{"formula": "the reaction CHCHCCHCH2CHC* → CCHCH2CHCCHC* + H* on Pt(111)", "xc": "harmonic transition-state theory on optB88-vdW//rev-vdW-DF2", "remark": "the same calculation in rev-vdW-DF2 missed its lab check on barriers", "log10 of the forward rate constant in s⁻¹ at 200 °C": 4.1, "log10 of the forward rate constant in s⁻¹ at 300 °C": 5.7, "log10 of the forward rate constant in s⁻¹ at 400 °C": 6.8, "log10 k_b (s⁻¹ per site, unit coverages) at 300 °C": 7.3}
{"formula": "reaction (EtCp)* → cyclo[C(CH2CH2)CHCHCHCH]* + H* on Al/Ru-terminated RuAl(110)", "xc": "harmonic transition-state theory on rev-vdW-DF2", "remark": "this method missed its lab check on barriers", "log10 of the forward rate constant in s⁻¹ at 200 °C": 8.4, "log10 of the forward rate constant in s⁻¹ at 300 °C": 9.1, "log10 of the forward rate constant in s⁻¹ at 400 °C": 9.6, "log10 k_b (s⁻¹ per site, unit coverages) at 300 °C": 6.2}
{"formula": "the reaction SiFCH3* → SiCH3* + F* on Ni/Si-terminated NiSi(010) (axes b < a < c)", "xc": "harmonic transition-state theory on RPBE//rev-vdW-DF2", "log10 of the forward rate constant in s⁻¹ at 200 °C": 9.4, "log10 of the forward rate constant in s⁻¹ at 300 °C": 9.9, "log10 of the forward rate constant in s⁻¹ at 400 °C": 10.2, "log10 k_b (s⁻¹ per site, unit coverages) at 300 °C": 6.4}
{"formula": "reaction Rh(C2H4)2(acac)* → Rh(C2H4)2* + acac* on Rh(111) precovered with 1.3 acac per nm²", "case": "1.57 nm² cell, acac: acetylacetonate", "xc": "harmonic transition-state theory on RPBE//rev-vdW-DF2", "remark": "may be too fast, as any rise to the separated fragments isn't counted; the reactant is unbound in this method, so this means little", "log10 of the forward rate constant in s⁻¹ at 200 °C": 7.7, "log10 of the forward rate constant in s⁻¹ at 300 °C": 8.6, "log10 of the forward rate constant in s⁻¹ at 400 °C": 9.3}
{"formula": "MoF6* → MoF5* + F* on the Si-terminated Mo5Si3(110) surface", "xc": "harmonic transition-state theory on rev-vdW-DF2", "remark": "this method missed its lab check on barriers; the saddle is mainly another motion than the bond's breaking; further bonds break past the saddle", "log10 of the forward rate constant in s⁻¹ at 200 °C": 7.6, "log10 of the forward rate constant in s⁻¹ at 300 °C": 8.5, "log10 of the forward rate constant in s⁻¹ at 400 °C": 9.1, "log10 k_b (s⁻¹ per site, unit coverages) at 300 °C": -2.3, "log10 of the probability of reaction per surface impingement from the gas at 300 °C": 0.0}
{"formula": "SiH3CH3* → SiH2CH3* + H* step on Si-terminated t-MoSi2(112) at a (CH3)3CN precoverage of 2.4 nm⁻²", "case": "1.65 nm² cell", "xc": "harmonic transition-state theory on rev-vdW-DF2", "remark": "this method missed its lab check on clean surfaces' barriers", "log10 of the forward rate constant in s⁻¹ at 200 °C": -1.2, "log10 of the forward rate constant in s⁻¹ at 300 °C": 0.8, "log10 of the forward rate constant in s⁻¹ at 400 °C": 2.3, "log10 k_b (s⁻¹ per site, unit coverages) at 300 °C": -2.5, "log10 of the reactive sticking coefficient at 300 °C, neglecting site blocking by the layer": -11.7}
{"formula": "reaction Al(iPr-amd)I* → AlI* + iPr-amd* on Al-terminated NiAl(100)", "case": "iPr-amd: N,N'-diisopropylacetamidinate", "xc": "harmonic transition-state theory on rev-vdW-DF2", "remark": "this method missed its lab check on barriers; DFT didn't follow the whole path", "log10 of the forward rate constant in s⁻¹ at 200 °C": 3.3, "log10 of the forward rate constant in s⁻¹ at 300 °C": 5.0, "log10 of the forward rate constant in s⁻¹ at 400 °C": 6.2, "log10 k_b (s⁻¹ per site, unit coverages) at 300 °C": 0.1}
{"formula": "elementary step NH3(ads) + Cl(ads) → NH2(ads) + HCl(ads) on ScSi(010) (Sc/Si termination, axes c < a < b)", "xc": "harmonic transition-state theory on rev-vdW-DF2", "remark": "this method missed its lab check on barriers; freeing the products takes more than this barrier; the path's real top is probably higher; only an estimate, as no saddle converged; a reactant or product has no intact minimum", "base-10 logarithm of the per-site forward rate constant in s⁻¹ at 200 °C and unit coverages": -5.4, "base-10 logarithm of the per-site forward rate constant in s⁻¹ at 300 °C and unit coverages": -2.2, "base-10 logarithm of the per-site forward rate constant in s⁻¹ at 400 °C and unit coverages": 0.0}
{"formula": "the reaction Ru(cymene)(chd)* → Ru(cymene)* + chd* on Ru(0001) precovered with 3.8 NH per nm²", "case": "1.59 nm² cell, chd: 1,3-cyclohexadiene, cymene: p-cymene", "xc": "harmonic transition-state theory on r²SCAN+rVV10//rev-vdW-DF2", "remark": "the same calculation in rev-vdW-DF2 missed its lab check on clean surfaces' barriers; the path may rise further; only an estimate, as no saddle converged; may be too fast, as any rise to the separated fragments isn't counted", "log10 of the forward rate constant in s⁻¹ at 200 °C": 2.4, "log10 of the forward rate constant in s⁻¹ at 300 °C": 4.2, "log10 of the forward rate constant in s⁻¹ at 400 °C": 5.5}
{"formula": "CH2CC* → CHCC* + H* over the clean Al-terminated D023-ZrAl3(110) surface", "xc": "harmonic transition-state theory on optB88-vdW//rev-vdW-DF2", "remark": "the same calculation in rev-vdW-DF2 missed its lab check on barriers", "log10 of the forward rate constant in s⁻¹ at 200 °C": 0.7, "log10 of the forward rate constant in s⁻¹ at 300 °C": 2.9, "log10 of the forward rate constant in s⁻¹ at 400 °C": 4.5}
{"formula": "reaction Ir(MeCp)(chd)* + H* → Ir(chd)* + MeCpH* on Ir(100)", "case": "MeCpH: 1-methylcyclopentadiene, chd: 1,3-cyclohexadiene", "xc": "harmonic transition-state theory on optB88-vdW//rev-vdW-DF2", "remark": "the same calculation in rev-vdW-DF2 missed its lab check on barriers; an adsorbate's ring lies on the surface, and has nearly left its metal; the saddle is only one stage's, and another may be higher; the barrier may be far too high, as the path may not begin at the reactant's lowest pose; DFT didn't follow the whole path", "base-10 logarithm of the per-site forward rate constant in s⁻¹ at 200 °C and unit coverages": 1.0, "base-10 logarithm of the per-site forward rate constant in s⁻¹ at 300 °C and unit coverages": 3.1, "base-10 logarithm of the per-site forward rate constant in s⁻¹ at 400 °C and unit coverages": 4.6}
{"formula": "reaction Cu(cyclo[CH2CH2CHCHCH2CHCHCH])(hfac)* → Cu(hfac)* + cyclo[CH2CH2CHCHCH2CHCHCH]* on Al/Cu-terminated θ-CuAl2(101)", "case": "hfac: hexafluoroacetylacetonate", "xc": "harmonic transition-state theory on rev-vdW-DF2", "remark": "this method missed its lab check on barriers; a bond is so stretched that an adsorbate may be little more than its pieces", "log10 of the forward rate constant in s⁻¹ at 200 °C": 9.5, "log10 of the forward rate constant in s⁻¹ at 300 °C": 10.1, "log10 of the forward rate constant in s⁻¹ at 400 °C": 10.4}
{"formula": "dissociation of adsorbed SiHCl3 into adsorbed SiHCl2 and adsorbed Cl on the Si-terminated (021) surface of ZrSi2 (c < a < b setting)", "xc": "harmonic transition-state theory on RPBE//rev-vdW-DF2", "remark": "the saddle is mainly another motion than the bond's breaking; the reactant is unbound in this method, so this means little", "log10 of the forward rate constant in s⁻¹ at 200 °C": 6.4, "log10 of the forward rate constant in s⁻¹ at 300 °C": 7.4, "log10 of the forward rate constant in s⁻¹ at 400 °C": 8.1}
{"formula": "surface step SiH3N(CH3)2* → SiH2N(CH3)2* + H* on the Ni termination of δ-Ni2Si(100) (cell axes b < a < c) covered beforehand with 3.8 N(CH3)2 per nm²", "case": "1.05 nm² cell", "xc": "harmonic transition-state theory on RPBE//rev-vdW-DF2", "remark": "the surface itself rearranges; the layer rearranges into a higher form than its reference, and a lower one may exist; may be too fast, as any rise to the separated fragments isn't counted; the reactant is unbound in this method, so this means little", "log10 of the forward rate constant in s⁻¹ at 200 °C": 12.9, "log10 of the forward rate constant in s⁻¹ at 300 °C": 13.0, "log10 of the forward rate constant in s⁻¹ at 400 °C": 13.0}
{"formula": "reaction Co(iPr-amd)2* → Co(iPr-amd)* + iPr-amd* on Co/Si-terminated CoSi(100) precovered with 5.1 Cl per nm²", "case": "1.56 nm² cell, iPr-amd: N,N'-diisopropylacetamidinate", "xc": "harmonic transition-state theory on RPBE//rev-vdW-DF2", "remark": "includes a transfer of charge that depends on the cell, and is probably overstated; the surface itself rearranges; the layer rearranges into a higher form than its reference, and a lower one may exist; a lower path may have been missed; no saddle was found on the path; may be too fast, as any rise to the separated fragments isn't counted; may be bound too weakly, as this method favours another spin", "log10 of the forward rate constant in s⁻¹ at 200 °C": -48.5, "log10 of the forward rate constant in s⁻¹ at 300 °C": -38.7, "log10 of the forward rate constant in s⁻¹ at 400 °C": -31.8}
{"formula": "surface step H2* → 2 H* over mixed Al/Co-terminated CoAl(110) carrying 3.3 N(CH3)2 per nm²", "case": "0.91 nm² cell", "xc": "harmonic transition-state theory on RPBE//rev-vdW-DF2", "remark": "the saddle is mainly another motion than the bond's breaking", "log10 of the forward rate constant in s⁻¹ at 200 °C": 9.7, "log10 of the forward rate constant in s⁻¹ at 300 °C": 10.1, "log10 of the forward rate constant in s⁻¹ at 400 °C": 10.4, "log10 k_b (s⁻¹ per site, unit coverages) at 300 °C": 1.5, "log10 of the reactive sticking coefficient at 300 °C, neglecting site blocking by the layer": -2.8}